Crystal, Space group, Case, Theory, Remark, Result
[TaCl2(OH)4]− in water, -, "octahedral coordination, spin singlet", ωB97M-V/SMD//B3LYP-D4 with no outer waters, -, partial charge on Ta from IAO population analysis 1.82 e; mean IAO partial charge on the Cl ligands -0.61 e; average OH ligand charge (IAO) -0.40 e; IAO partial charge of the most positively charged hydrogen atom 0.413 e
gas-phase reaction W(OMe)6 + H2O → W(OH)(OMe)5 + MeOH, -, -, transition-state theory on r2SCAN-D4//PBE0-D3(BJ), not checked against measurements; the barrier from the reactants' complex may be much higher, "log10(k_obs/s⁻¹) under pseudo-first-order conditions, 100 Pa co-reactant, 200 °C -4.8; log10(k_obs/s⁻¹) under pseudo-first-order conditions, 100 Pa co-reactant, 300 °C -3.8; log10(k_obs/s⁻¹) under pseudo-first-order conditions, 100 Pa co-reactant, 400 °C -3.0"
an isolated pair of neutral Mg and Zr atoms, -, "lowest electronic state found, relative to the separate atoms", scalar-relativistic Hartree-Fock, not checked against measurements, interaction potential at an internuclear distance of 0.5 Å 993.4 eV; interaction potential at an internuclear distance of 0.6 Å 554.6 eV; interaction potential at an internuclear distance of 0.7 Å 329.4 eV; interaction potential at an internuclear distance of 0.8 Å 211.2 eV; interaction potential at an internuclear distance of 0.9 Å 144.0 eV; interaction potential at an internuclear distance of 1 Å 100.5 eV
aqueous Si-Sn scission with HF as the etching species (SiH2(OH)-SnH3 cluster for SiGeSn), -, "microsolvated by 3 extra waters, 1 mol/L etchant, associative route", DLPNO-CCSD(T)/CBS//B3LYP-D4 plus ωB97M-V/SMD solvation, this method missed its lab check, Gibbs energy of activation at 25 °C taken as the largest increase from the reactants or any preceding minimum 71.0 kJ/mol; log10 of the Eyring rate constant per bond (s⁻¹) at 25 °C and 1 M etchant 0.4
C, Fd-3m, "As on C's site, charge 0, spin 1/2, about C3v symmetry, nucleus: As with 4 C at 1.77 to 1.79 Å, part of the defect and with the most spin", PBEsol on HSE06 geometries, the cell is far too small for this state, quadrupole coupling constant e²qQ/h of ⁷⁵As -19.0 MHz; atomic spin population (Voronoi partitioning) 0.062 electrons
bare C54-TiSi2(001), -, "reaction Hf(NMe2)4 → Hf(NMe2)3* + NMe2* (Hf(NMe2)4 = tetrakis(dimethylamido)hafnium) at a full inhibitor layer of bis(dimethylamino)dimethylsilane (bound by SiMe2(NMe2)2 → SiC4H12N* + C2H6N*; 1.3 per nm²), 1.57 nm² cell", optB88-vdW//r2SCAN+rVV10, "not checked against measurements; the inhibitors move aside, over an unknown barrier; the slab has a lower form", "ΔETS (vs. separated reactants) 2.37 eV; activation energy from the adsorbed state 3.26 eV; change in transition-state energy due to the inhibitor (inhibited − uninhibited, most favorable site on each) 5.07 eV"
SiCl3N(CH3)2* on tetragonal MoSi2(110) (Mo/Si termination), -, -, detailed balance with unit sticking on optB88-vdW//rev-vdW-DF2, the same calculation in rev-vdW-DF2 missed its lab check on binding energies, log10 of the desorption rate constant in s⁻¹ at 200 °C 0.4; log10 of the desorption rate constant in s⁻¹ at 300 °C 3.4; log10 of the desorption rate constant in s⁻¹ at 400 °C 5.6
Ru, Fm-3m, "in tension along [100], other stresses relaxed", r²SCAN, past the first instability in r2SCAN, "lowest phonon frequency at 7.5% tensile strain (small-supercell wavevectors, translational modes excluded, negative if imaginary) -1.27 THz; lowest phonon frequency at 12.5% tensile strain (small-supercell wavevectors, translational modes excluded, negative if imaginary) -3.17 THz; lowest phonon frequency at 20% tensile strain (small-supercell wavevectors, translational modes excluded, negative if imaginary) -4.28 THz"
SiBrI* → SiBr* + I* on the Si-terminated tetragonal WSi2(112) surface, -, -, harmonic transition-state theory on optB88-vdW//rev-vdW-DF2, the same calculation in rev-vdW-DF2 missed its lab check on barriers; the saddle is mainly another motion than the bond's breaking, "lg(k_fwd/s⁻¹) at 200 °C 11.5; lg(k_fwd/s⁻¹) at 300 °C 11.6; lg(k_fwd/s⁻¹) at 400 °C 11.7; log10(k_rev/s⁻¹) at 300 °C, per site at unit coverages 9.1"
cubic BAs, F-43m, "interstitial Li, charge +1, no free-carrier scattering, 1e20 defects/cm³", r2SCAN + T-matrix and Boltzmann transport, this method missed its lab check on dopants that give free carriers, mode-averaged phonon-defect scattering rate at ν = 1.5 THz 0.030 ns⁻¹; mode-averaged phonon-defect scattering rate at ν = 2 THz 0.10 ns⁻¹; mode-averaged phonon-defect scattering rate at ν = 3 THz 0.69 ns⁻¹; mode-averaged phonon-defect scattering rate at ν = 4 THz 4.5 ns⁻¹; mode-averaged phonon-defect scattering rate at ν = 6 THz 33 ns⁻¹; mode-averaged phonon-defect scattering rate at ν = 8 THz 34 ns⁻¹
CO on Si-CH3-terminated α-cristobalite SiO2(101) (4.9 Si-CH3 per nm²), -, "coverage 0.61 per nm², reacted: C2H3O (with CH3 from the surface, on Si)", rev-vdW-DF2//r2SCAN+rVV10, not checked against measurements; other products may be lower, reactive adsorption energy E_ads vs. gas-phase adsorbate (more negative = stronger binding) -0.15 eV
BaTiO3 perovskite, -, "-2% biaxial strain in the (110) film plane, Amm2 symmetry, axes of the pseudocubic cell with a ≤ b", PBEsol, "the same calculation in r2SCAN+rVV10 missed its lab check; the cell is polar, so this may be a frozen ferroelectric's response; r2SCAN+rVV10 missed a lab check of how strain shifts anatase's soft mode", soft-mode wavenumber along a 188 cm-1; wavenumber of the soft transverse optical phonon polarised along b 188 cm-1; polar soft-mode frequency ωSM along c 106 cm-1; ratio of the soft-mode dielectric strength to the ionic permittivity along a 0.15; relative contribution of the soft mode to the lattice dielectric constant along b 0.15; fraction of the c-axis ionic permittivity due to the soft mode 0.99
beta-gallia, -, "(C_O–C_O) defect complex, O site (3 × Ga, 1.84–1.94 Å), q = +2", r²SCAN, leaves out electrons in basins with no nucleus, q_Bader(Ga) for one atom 2.1 Å from the defect center 1.81 e; q_Bader(Ga) for one atom 2.5 Å from the defect center 1.82 e; q_Bader(O) for one atom 2.7 Å from the defect center -1.28 e; Ga Bader charge averaged over 2 atoms located 2.7 Å from the center of the defect 1.95 e; O Bader charge averaged over 2 atoms located 2.8 Å from the center of the defect -1.29 e; q_Bader(O) for one atom 3.3 Å from the defect center -1.30 e
Hf0.5Zr0.5O2 in the tetragonal P42/nmc phase, -, "-1% biaxial strain relative to the polar phase's (111) plane, lowest-energy orientation for this phase, one Hf16Zr16O64 SQS cell", r2SCAN+rVV10, -, ECN of Hf 6.6; average length of bonds to Hf 2.138 Å; ECN of Zr 6.7; average length of bonds to Zr 2.151 Å; ECN of O 3.3; average length of bonds to O 2.144 Å
beta-trisilicon tetranitride, -, "(P_Si–P_Si) defect complex, lowest-energy configuration for each charge state", HSE06, not checked against measurements, "lowest principal value of the elastic dipole tensor for q = -2, EF = E_VBM (positive = expansive) 2.2 eV; P2 (principal elastic dipole components ordered P1 ≤ P2 ≤ P3, positive = expansive), q = -2, EF = E_VBM 6.4 eV; largest elastic dipole eigenvalue at charge -2, Fermi energy at the valence-band maximum (positive if the lattice expands) 10.0 eV"
Pt_2 cluster on the clean AlN(10-10) surface, -, unreacted with the surface, HSE06+D3(BJ)//r2SCAN+rVV10, the same calculation in r2SCAN+rVV10 missed its lab check, energy of the heaped or upright form less the flat-lying form 2.02 eV
aqueous Sc-N scission with HF as the etching species (Sc(OH)2(H2O)-NHSc(OH)2(H2O) cluster for ScN), -, "3 extra explicit H2O, [etchant] = 1 M, incoming ligand coordinates to the metal first", ωB97M-V/SMD//B3LYP-D4, "this method missed its lab check; includes the metal's uptake of water; the metal may hold too few waters; forms with a further bridge, which can be much lower, were left out", "free energy of the pre-reaction complex with respect to the isolated reactants at 25 °C -94.3 kJ/mol; Gibbs energy of activation Δ‡G for TS1 measured from the isolated reactants (formation of the Sc-F bond, 25 °C) -47.2 kJ/mol; relative free energy of the pre-cleavage intermediate carrying a new non-aqua ligand on the metal (25 °C, sum of isolated reactants set to zero) -116.5 kJ/mol; Gibbs free energy of TS2 (Sc–N bond cleavage with H transfer) relative to the separated reactants at 25 °C -48.6 kJ/mol; relative free energy of the product complex (PC) at 25 °C, with the sum of the isolated reactants set to zero -145.8 kJ/mol"
bare TiN(100), -, "TiCl4 adsorbed on a full inhibitor layer of butanethiol (bound by BuSH → C4H9S* + ½ H2; 5.6 per nm²), less one molecule per cell,, 1.78 nm² cell", rev-vdW-DF2//r2SCAN+rVV10, not checked against measurements; its electronic state is in doubt; the reference layer relaxed to a lower form, "adsorption energy of the intact molecule, negative when bound -0.41 eV"
adsorbed OH on clean MgO(100), -, associative (non-dissociative) adsorption at 0.71 nm⁻², ωB97M-V//r2SCAN+rVV10, not checked against measurements, "E_slab+ads − E_slab − E_ads,free -0.83 eV"
*MoBr4 → *MoBr3 + *Br on Mo3Si(110) (Si-terminated), -, -, rev-vdW-DF2, this method puts whole depositions too far uphill, ΔE of reaction with adsorbates at infinite separation -0.58 eV
the aqueous cleavage of the Zr-O bond of Zr(OH)3-OSi(OH)3 (a cluster model of a silicate of Zr) by OH⁻, -, "3 further explicit waters, etchant at 1 mol/L, hydrolysis", r2SCAN-D4/SMD//B3LYP-D4, "this method missed its lab check; the change with temperature is unreliable; the metal has fewer neighbors than in many solids, so may react far more easily than its film; the metal may hold too few waters; ωB97M-V's barriers on metals are below measured ones; forms with a further bridge, which can be much lower, were left out", log10 of the Eyring rate constant per bond (s⁻¹) at 80 °C and 1 M etchant 6.8
CCHCHCHCCCH2CO on Rh(211), -, -, optB88-vdW//rev-vdW-DF2, the same calculation in rev-vdW-DF2 missed its lab check, "formation energy (gas-phase references: CH4, H2O, H2) 7.55 eV"
two-atom system of uncharged W and Hg in free space, -, "zero of energy at infinitely separated atoms, lowest electronic state obtained", scalar-relativistic LDA, "not checked against measurements; lacks spin-orbit coupling, which matters here", interaction potential at an internuclear distance of 1.2 Å 130.1 eV; interaction potential at an internuclear distance of 1.3 Å 84.45 eV; interaction potential at an internuclear distance of 1.4 Å 55.47 eV; interaction potential at an internuclear distance of 1.5 Å 36.50 eV; interaction potential at an internuclear distance of 1.6 Å 23.87 eV; interaction potential at an internuclear distance of 1.8 Å 9.920 eV
bare Cu(111), -, "reaction [C4H10N]* + Hf(NMe2)4 → NMe2* + [C4H10N]Hf(NMe2)3 (Hf(NMe2)4 = tetrakis(dimethylamido)hafnium) at a full inhibitor layer of butylamine (bound by BuNH2 → C4H10N* + ½ H2; 6.1 per nm²), 1.48 nm² cell, gas at 10 Pa", transition-state theory on rev-vdW-DF2//r2SCAN+rVV10, "not checked against measurements; a surface atom is drawn up, over an unknown barrier; an inhibitor lifts off the surface, over an unknown barrier; from a constrained structure, not a true saddle; includes a rearrangement of the surface; the top may be a constrained point on the way into the layer; with estimated vibrations", Arrhenius activation energy of the surface reaction starting from the adsorbed state at 250 °C 2.97 eV; log10 of the rate constant from the adsorbed state in s⁻¹ at 250 °C -18.7; log10 of the reactive sticking coefficient at 250 °C -35.0
gas-phase dissociative electron attachment e⁻ + SiH(NEt2) → SiH + NEt2⁻, -, -, PBE0-D3(BJ)//ωB97X-D3(BJ), not checked against measurements, "Eth (thermochemical, 0 K) 3.31 eV"
AlMe2Cl adsorbed on bare rutile SnO2(110), -, associative (non-dissociative) adsorption at 0.78 nm⁻², ωB97M-V//r2SCAN+rVV10, "not checked against measurements; depends on the slab's thickness; counts from the monomer, though the vapour can be largely dimers; at best metastable, as a reacted form is lower in r2SCAN+rVV10", "E_slab+ads − E_slab − E_ads,free -3.05 eV"
"borophosphosilicate glass (Si28B6P4O75, B:P:Si = 3:2:14)", -, "one H2 molecule, at the bottleneck of one simulation cell, in a ring of 5 Si, 1 B, 1 P and 7 O atoms, centered 2.1 Å from the nearest atom of the unperturbed glass, shortest contact H–O 2.38 Å", r2SCAN+rVV10, not checked against measurements; the glass is a bond-switching model, energy barrier for permeation from the gas phase to the highest saddle point on the most favourable path through the glass 0.24 eV; migration barrier from the lowest-energy site to the highest saddle point on the most favorable path through the glass 0.36 eV; ZPE-corrected minus uncorrected permeation barrier 0.11 eV
amorphous In-Ga-Zn oxide (In:Ga:Zn = 1:3:2), -, "12 O atoms (those within 4 Å of the defect) at an O vacancy (charge 0; the missing O was bonded to 2 In and 1 Ga; nearest metals In at 1.6 Å, Ga at 1.9 Å, In at 2.0 Å, Ga at 3.2 Å and Ga at 3.2 Å)", r²SCAN, not checked against measurements; a learned potential made the glass, average defect-induced change in the initial-state O 1s binding energy of the same atoms 0.13 eV
"Si• with Ge, O and Si back bonds near the interface of HfO2/SiO2 on Si0.75Ge0.25(001) coherently strained to Si", -, "0.6 Å into the Si0.75Ge0.25 from interface 1, the upper (001) face of Si0.75Ge0.25 against SiO2, total charge 0, reaction: among the atoms of Si-Cl + H2O, a step that breaks Si-Cl and O-H and forms Si-O, Hf-Cl and O-H", RPBE, one path at one site in one model; not checked against measurements, ΔEIS relative to a lone neutral passivated DB and H2O gas 0.78 eV; final-state energy EFS measured from the neutral passivated site and gas-phase H2O at infinite separation -1.29 eV
"Hf(OtBu)4 adsorbed on hydroxylated monoclinic HfO2(-111), with 2.3 terminal OH and 2.3 bridging OH per nm²", -, associative (non-dissociative) adsorption at 0.57 nm⁻², RPBE-D3//r2SCAN+rVV10, not checked against measurements, "E_slab+ads − E_slab − E_ads,free -2.07 eV"
non-crystalline In-Ga oxide of metal composition In:Ga = 3:1, -, "In atom (bonded to 5 O; 3.92 Å from the defect) at an O vacancy holding one H (charge +1; as H on metal; the missing O was bonded to 3 In and 1 Ga; nearest metals Ga at 1.7 Å, In at 2.2 Å, In at 2.5 Å, Ga at 3.3 Å and In at 3.4 Å)", HSE06 on r2SCAN geometries, "such values missed their lab check, which had only other elements; a learned potential made the glass; the sign means little, as η is near 1", ¹¹⁵In quadrupolar coupling constant C_Q 158 MHz
"Si(100)-(2×1), with one H on each dimer atom", -, "reaction Si-H* + GaEt3 → Si-GaEt2* + C2H6 (ligand exchange on a hydrogen-ended surface), 1.18 nm² cell", rev-vdW-DF2//r2SCAN+rVV10, not checked against measurements, "energy change on reactant adsorption (adsorbed minus separated) -0.65 eV; energy of the separated products relative to the separated reactants -1.09 eV; reaction energy ΔEr before product desorption, referenced to the separated reactants -1.30 eV; desorption energy of the gas-phase product 0.21 eV"